Simulation summary

N12 gives CdCN2 (R-3m) (+1.5% shear strain between [0001] and [11-20]) an energy relative to the unstrained cell of 0.220 meV/atom and a shear stress of 0.223 GPa. PET-OMat-S (machine-learned potential) gives HfMnAu4 (C2/m, no. 12) (+4.5% shear strain between [010] and [100]) an energy relative to the unstrained cell of 7.020 meV/atom and a shear stress of 2.830 GPa.